hexagonal W2Be2C3 [P6_3/mmc] was studied in r²SCAN, where its ΔEf equals -0.2 eV/atom.